V_O point defect at the 180° DW on (010) in o-HfO$_{2}$ (Pca2_1), with the tetragonal pattern kept and the polar layers in register, at +1% biaxial strain across the polar axis, charge +2, defect at (0.25, 0.75, 0.25) of the non-polar parent's cell, 3-fold O site, one defect per 53 Å² of wall, wall moving with oxygen staying in its cation tetrahedron; PBEsol on r2SCAN+rVV10 geometries (remark: not checked against measurements; the wall slides freely from some places; uncorrected for its images' field, which can attract the wall); highest overall climb for the wall to pass the defect (easier direction): 0.804 eV; highest overall climb for the wall to pass the defect (harder direction): 0.823 eV